With PBE+D3(BJ), we obtain for 1T-tin disulfide (-1% (0001) biaxial strain) a bulk modulus B0 of 38 GPa. In the lab, unstrained SnS2 (P-3m1) shows a bulk modulus of 27.9 GPa.
Calculations on rock-salt titanium carbide with GGA-PBEsol yield a bulk modulus B0 of 267 GPa. Experimentally, it has a bulk modulus of 254 GPa.
With GGA-PBEsol, we obtain for gamma-titanium aluminide (P4/mmm, tetragonal) a bulk modulus B0 of 120 GPa. Experimentally, TiAl (γ, P4/mmm) has a bulk modulus of 110 GPa (298 K).
Calculations on Mo3Ni (Pm-3m) with DFT-LDA yield a bulk modulus B0 of 279 GPa.